We ran DFT-r2SCAN on AsCuSiZr [P4/nmm] and found that its interband imaginary permittivity ε″ at 0.5 eV is 30, its interband imaginary permittivity ε″ at 0.75 eV is 30, its interband imaginary permittivity ε″ at 1 eV is 23, its interband imaginary permittivity ε″ at 1.25 eV is 21, its interband imaginary permittivity ε″ at 1.5 eV is 20 and its interband imaginary permittivity ε″ at 2 eV is 18.
We ran DFT-r2SCAN on Ta2V4W5 [P-1] and found that its plasma frequency is 5.37 eV, its rms band velocity at the Fermi level is 4.34 ×10⁵ m/s, its resistivity–mean free path product (ρλ) is 8.44 ×10⁻¹⁶ Ω m², its ħω_p,min is 5.06 eV, its largest principal value of ω_p is 5.61 eV and its product of bulk resistivity and mean free path (ρ_0λ) along the optimal axis is 7.48 ×10⁻¹⁶ Ω m².